{"formula": "BiTlSeI₂", "sg": "P2₁/m", "xc": "rev-vdW-DF2", "ρ_calc [g/cm3]": 6.60}
{"formula": "Sn₂BO₃I", "sg": "P321", "xc": "HSE06", "calculated minimum direct band gap [eV]": 3.15}
{"formula": "Nb₃KO₈", "sg": "Cmcm", "case": "compare: mixture", "xc": "PBEsol against the same mixture", "PBEsol energy relative to the mixture of competing phases [meV per atom]": 5}
{"formula": "V₂Ti₃F₁₅", "sg": "P2/m", "xc": "r2SCAN+U", "remark": "the magnetic order is undecided", "magnetic moment [Bohr magnetons per atom]": 0.00}